Computed values

gaseous Ga(iBu)3
functional: PBE0-D3(BJ)
dipole moment: 0.27 D
HOMO energy: -6.82 eV
calculated HOMO-LUMO gap: 6.34 eV
zero-point energy: 954.0 kJ/mol
standard entropy at 298 K: 578 J/(mol K)
harmonic wavenumber of the strongest infrared band: 3112 cm-1

the gas-phase dissociative ionization e⁻ + SiH(NMe2)2 → SiH(NMe2)⁺ + NMe2 + 2 e⁻
functional: ωB97M-V//ωB97X-D3(BJ)
remark: not checked against measurements
thermochemical threshold energy at 0 K: 10.17 eV

N<sub>2</sub> on the Al/Sc-terminated (111) surface of Al<sub>3</sub>Sc
functional: rev-vdW-DF2
zero-point energy change on adsorption: 0.06 eV
net Bader charge on the adsorbate: -3.18 e
work function change on adsorption (one adsorbate per 1.16 nm²): -0.11 eV
highest harmonic wavenumber of the adsorbate: 875 cm-1

amorphous oxide with a metal composition of In:Ga:Zn = 1:1:2, O atom (bonded to 1 In, 1 Ga and 2 Zn at 1.84 to 2.19 Å), pristine structure from quench run 4
functional: r2SCAN meta-GGA
remark: such values missed their lab check; a learned potential made the glass; the sign means little, as η is near 1
quadrupole coupling C_Q of ¹⁷O: -4.12 MHz
field-gradient asymmetry η: 0.98

(010)-oriented NiSi (Pnma axes, b shortest) with 3.5 iodine atoms per square nanometer adsorbed on its previously bare surface, 1.13 nm² surface cell
functional: r2SCAN+rVV10
remark: a rebuilt layer, which a real surface needn't reach; from a provisional projection; the starting surface has a lower form
mean ICOHP of the intact back bonds to Ni, Si before the modification (surface Si bonded to 1 I of the added atoms): -2.38 eV
mean ICOHP of the intact back bonds to Ni, Si after the modification (surface Si bonded to 1 I of the added atoms): -2.26 eV

clean Ru(0001) surface versus an a-Al<sub>2</sub>O<sub>3</sub> surface with 7.2 OH groups per nm², initial uptake of (1-ethyl-1,4-cyclohexadiene)(ethylbenzene)ruthenium with no inhibitor, precursor pressure of 10 Pa
functional: transition-state theory on r2SCAN+rVV10 (no better than guessing on published processes)
remark: this method missed its lab check on sticking probabilities; first steps on ideal surfaces, not a film's selectivity; one patch of a glass that a learned potential made; the limits are for a further step that takes 1 s or no time; the slab has a lower form; this approach missed its lab check on selectivity; uptake on Al2O3 may be too low; uptake on Ru(0001) may be too high
lower limit of log10 of the uptake rate on Ru(0001) over that on Al2O3 (150 °C): 11.0
lower limit of log10 of the uptake rate on Ru(0001) over that on Al2O3 (250 °C): 10.1
lower limit of log10 of the uptake rate on Ru(0001) over that on Al2O3 (350 °C): 9.5
upper limit of log10 of the uptake rate on Ru(0001) over that on Al2O3 (150 °C): 17.5
upper limit of log10 of the uptake rate on Ru(0001) over that on Al2O3 (250 °C): 18.0
upper limit of log10 of the uptake rate on Ru(0001) over that on Al2O3 (350 °C): 18.0

amorphous In-Zn oxide (In:Zn = 1:2), O atom (bonded to 1 In and 3 Zn; 3.58 Å from the defect) at interstitial H (charge +1; as a hydroxyl; nearest metals Zn at 2.5 Å, Zn at 2.6 Å, In at 2.6 Å, In at 2.6 Å and Zn at 2.8 Å)
functional: LAK on r2SCAN geometries
remark: such values missed their lab check; a learned potential made the glass
quadrupole coupling C_Q of ¹⁷O: 1.84 MHz

hydroxylated monoclinic ZrO<sub>2</sub>(-111) with 4.5×10¹⁴ cm⁻² bridging OH groups, reaction OH* + EtSH → SEt* + H2O (surface group's replacement), 1.33 nm² surface cell
functional: rev-vdW-DF2//r2SCAN+rVV10
remark: not checked against measurements; no saddle was found; the barrier from the intact adsorbed state is unknown; the product isn't quite the equation's
overall barrier (largest rise from any state to a later one, desorption included): 0.97 eV

hydroxylated α-cristobalite SiO<sub>2</sub>(101) (single silanols, 4.9 OH/nm²), band of the bend of OH bonded to Si (mixed with the motion of the slab's own bonds; Si-O stretch of OH bonded to Si; 2 modes per cell) at the reacting site before the step O-H* + Hf(MeCp)2Me(OMe) → O-Hf(MeCp)2(OMe)* + CH4, cell area 1.6 nm²
functional: DFT (PBEsol)
remark: not checked against measurements
infrared intensity (per cell, field normal to the surface): 11 km/mol

wurtzite aluminium nitride, aluminum self-interstitial (Al<sub>i</sub>), charge 0, spin 1/2, about Cs symmetry, nucleus: N with 4 Al at 1.87 to 1.89 Å, 1.89 Å from the atom with the most spin
functional: DD-PBE0 on HSE06 geometries
isotropic ¹⁴N hyperfine coupling a: 25.2 MHz
axial ¹⁴N hyperfine coupling b (A∥ = a + 2b): 1.93 MHz
quadrupole coupling eQVzz/h of ¹⁴N: 0.46 MHz
net spin on the atom (in its Voronoi cell): 0.050 electrons

the gas-phase reaction Al(CH3CH(CH3)O)(CH3)2 + cyclo[OSiH2OSiH2] → Al(OSiH2OSiH2CH3)(CH3CH(CH3)O)(CH3), second reactant: a molecular model of a siloxane ring of two Si; surface modeled: silica
functional: transition-state theory with Eckart tunneling on PBE0-D3(BJ)//ωB97X-D3(BJ)
remark: not checked against measurements; overstated, as the saddle lies below the reactants
log10 of the rate constant in cm³ molecule⁻¹ s⁻¹ (100 °C, high-pressure limit): -9.6
log10 of the rate constant in cm³ molecule⁻¹ s⁻¹ (200 °C, high-pressure limit): -10.6
log10 of the rate constant in cm³ molecule⁻¹ s⁻¹ (300 °C, high-pressure limit): -11.5
log10 of the rate constant in cm³ molecule⁻¹ s⁻¹ (400 °C, high-pressure limit): -12.2

single gas-phase pair of neutral As and Pt atoms, pair energy minus the sum of the isolated-atom energies, lowest state found
functional: scalar-relativistic PBE0
remark: not checked against measurements
interaction energy (0.8 Å apart): 531.8 eV
interaction energy (0.9 Å apart): 327.2 eV
interaction energy (1 Å apart): 203.9 eV

decomposition of surface-bound SiH<sub>3</sub>Cl to surface-bound SiH<sub>2</sub>Cl and hydrogen adatom on Mo(110)
functional: RPBE//rev-vdW-DF2
remark: not checked against measurements
reaction energy (each species adsorbed separately): -0.41 eV

gas-phase reaction Al(C2H5)2(hfac) → Al(CF2C(O)CHC(CF3)O)(C2H5) + CH3CH2F, hfac: hexafluoroacetylacetonate
functional: r2SCAN-D4//PBE0-D3(BJ)
remark: not checked against measurements
reaction enthalpy at 298 K: 120.0 kJ/mol

orthorhombic molybdenum hemicarbide (Pbcn, no. 60), ruthenium substituting for molybdenum (Ru<sub>Mo</sub>)
functional: optB86b-vdW on r2SCAN geometries
remark: not checked against measurements
solution energy (against bulk Ru and bulk Mo): 0.86 eV

reaction Al(N(CH3)2)Cl* → AlCl* + N(CH3)2* on Al-terminated θ-CuAl2(001)
functional: harmonic transition-state theory on r2SCAN+rVV10//rev-vdW-DF2
remark: the same calculation in rev-vdW-DF2 missed its lab check on barriers; the surface itself rearranges
log10 of the forward rate constant in s⁻¹ (200 °C): 0.7
log10 of the forward rate constant in s⁻¹ (300 °C): 3.0
log10 of the forward rate constant in s⁻¹ (400 °C): 4.6

amorphous Si<sub>3</sub>N<sub>4</sub>, surface groups: 4.3 NH<sub>2</sub>/nm² + 4.3 NH/nm², RuO4 adsorbed on a full inhibitor layer of hexafluoroacetylacetone (enol) (bound by Hhfac + NH2* → C5HO2F6* + NH3; 1.7 per nm²), less one molecule per cell,, 1.16 nm² supercell
functional: r2SCAN+rVV10
remark: one patch of a glass that a learned potential made; the slab has a lower form
shortest distance from the molecule's O to the surface's Si: 2.78 Å
height of the precursor's Ru above the undisturbed layer's top heavy atom: -1.9 Å
net Bader charge of the adsorbed molecule: -0.29 e

bare Rh(111) surface, S atom (in C4H4S; bonded to C, and to 2 Rh of the surface) of reacted thiophene (rearranged), coverage = 1.01/nm2
functional: r2SCAN ΔSCF on r2SCAN+rVV10 geometries
remark: its lab check passed, but had no case like this; other products may be lower
core-level S 2p3/2 binding energy (from the Fermi level, calibrated to one measured line): 162.36 eV

Ta in place of Hf paired with N in place of O at the 180° domain wall on (010) in polar orthorhombic (Pca21) HfO2, tetragonal mode flipped at the wall with zero polar-layer shift (local Pbca stacking), total defect charge 0, sites (0, 0, 0) and (0.25, -0.25, -0.25) of the nonpolar prototype cell, 3-fold O site, areal pair density 1/(53 Å²)
functional: HSE06 on r2SCAN+rVV10 geometries
remark: not checked against measurements
binding energy to the wall (positive if they attract): -0.005 eV
size of its energy difference between the two domains: 0.451 eV

amorphous oxide with a metal composition of In:Ga:Zn = 3:1:1, O atom (bonded to 3 In and 1 Zn; 3.45 Å from the defect) at an O vacancy holding one H (charge +1; as H on metal; the missing O was bonded to 2 In and 2 Zn; nearest metals Zn at 2.0 Å, In at 2.1 Å, In at 2.4 Å, Zn at 2.6 Å and Zn at 3.1 Å)
functional: r2SCAN meta-GGA
remark: such values missed their lab check; a learned potential made the glass
quadrupole coupling C_Q of ¹⁷O: 1.77 MHz
field-gradient asymmetry η: 0.70

perovskite PbTiO3, stress-free, space group P4mm, pseudocubic axes a ≤ b ≤ c
functional: r2SCAN+rVV10
remark: not checked against measurements; functionals give different forms of the perovskite cell; from finite fields, so perhaps 2-3% low
optical permittivity along a: 6.48
optical permittivity along b: 6.48
optical permittivity along c: 6.08

Re (P63/mmc), W migration by the vacancy mechanism, on Re's site, paired with a vacancy of Re
functional: r2SCAN meta-GGA
Bader charge of W (in the lowest state): 0.59 e
magnetic moment of W (in the lowest state): 0.0 μB
relaxation volume (in the lowest state): -3.3 Å³
shortest W-Re distance (in the lowest state): 2.71 Å

gaseous PO, name: phosphorus monoxide
functional: binary-encounter-Bethe (BEB) theory on Hartree-Fock orbitals with an ωB97M-V threshold
remark: not checked against measurements
peak total electron-impact ionization cross section: 4.50 Å²
electron energy at the peak of the ionization cross section: 76 eV

zinc-blende SiGe, fluorine interstitial defect next to an oxygen interstitial defect (F<sub>i</sub>–O<sub>i</sub>), ordered phase of the alloy, minimum-energy defect configuration at each q
functional: r2SCAN meta-GGA
remark: not checked against measurements
relaxation volume (charge -1, Fermi level at the valence band top): 15.6 Å³
relaxation volume (charge -1, Fermi level at the conduction band bottom): 18.4 Å³
slope of the formation energy with tensile biaxial strain in the (001) plane (charge -1, Fermi level at the valence band top, minimum over orientations): -115 meV/%
slope of the formation energy with tensile biaxial strain in the (001) plane (charge -1, Fermi level at the valence band top, maximum over orientations): -103 meV/%
slope of the formation energy with tensile strain under uniaxial stress along [110] (charge -1, Fermi level at the valence band top, minimum over orientations): -102 meV/%
slope of the formation energy with tensile strain under uniaxial stress along [110] (charge -1, Fermi level at the valence band top, maximum over orientations): 3 meV/%

the reaction cyclo[C(CH2CH3)(O)CHCCHCH]* → CH3CH2C(O)CHCCHCH* on Ir(211)
functional: rev-vdW-DF2
remark: this method missed its lab check
activation barrier from the adsorbed reactant: 0.83 eV

bond-breaking step RuOF* → RuO* + F* on zinc-precovered ruthenium (0001), 13.8 Zn nm⁻², surface cell area 1.02 nm²
functional: optB88-vdW//rev-vdW-DF2
remark: the same calculation in rev-vdW-DF2 missed its lab check on clean surfaces' barriers; the surface itself rearranges
reverse activation barrier from the separately adsorbed products: 0.73 eV

adsorbed cyclo[CH(SiI<sub>3</sub>)CHCHCHCH] on the Si-terminated tetragonal MoSi<sub>2</sub>(112) surface
functional: r2SCAN+rVV10//rev-vdW-DF2
remark: the same calculation in rev-vdW-DF2 missed its lab check on binding energies
harmonic free energy of adsorption at 10 Pa (200 °C): -0.64 eV
harmonic free energy of adsorption at 10 Pa (300 °C): -0.31 eV
harmonic free energy of adsorption at 10 Pa (400 °C): 0.01 eV

CH<sub>2</sub>CC* → CH<sub>2</sub>* + C2* on the Si-terminated C49-TiSi<sub>2</sub>(021) surface (a < c < b)
functional: harmonic transition-state theory on optB88-vdW//rev-vdW-DF2
remark: the same calculation in rev-vdW-DF2 missed its lab check on barriers
log10 of the forward rate constant in s⁻¹ (200 °C): 0.7
log10 of the forward rate constant in s⁻¹ (300 °C): 2.8
log10 of the forward rate constant in s⁻¹ (400 °C): 4.2
log10 of the backward rate constant in s⁻¹ (300 °C, per site at unit coverages): 5.5

rock salt Al0.67Sc0.33N with In on 8.33% of the cation sites, stress-free, one quasi-random Al28Sc16In4N48 cell
functional: r2SCAN meta-GGA
remark: the same calculation in r2SCAN+rVV10 missed its lab check
energy relative to the wurtzite phase: 194.9 meV per formula unit

polar orthorhombic (Pca21) ZrO2 with In on 6.25% of the cation sites and Nb on 6.25% of the cation sites, stress-free, one quasi-random Zr28In2Nb2O64 cell, single domain, axis 1 the long one and 3 along the polarization as counted from fluorite
functional: r2SCAN meta-GGA
remark: not checked against measurements
piezoelectric constant e33: -1.59 C/m²
piezoelectric constant e31: -2.47 C/m²
piezoelectric constant e32: -1.98 C/m²
piezoelectric constant e15: -0.36 C/m²
piezoelectric constant e24: 0.75 C/m²

gas-phase dissociative ionization e⁻ + Si(nPr)F3 → SiF3⁺ + nPr + 2 e⁻
functional: CCSD(T)//ωB97X-D3(BJ)
remark: not checked against measurements
thermochemical threshold energy at 0 K: 13.30 eV

(100) silicon with a 2×1 dimer reconstruction and every dimer atom singly F-terminated, etch step F2(g) → F (on a further Si) + F (on the site's neighbour Si and the site's own Si), with the surface's Si-Si (the named bond) parted (the first reaction of F2 near the Si-Si back bond of (*Ge)(*Si)(*SiF)SiF; Ge in place of one of the site's Si neighbours), 1.18 nm² surface cell
functional: RPBE//r2SCAN+rVV10
remark: not checked against measurements
adsorption energy before reaction (negative if bound): 0.19 eV
reaction energy (from the separated reactants to the product): -4.85 eV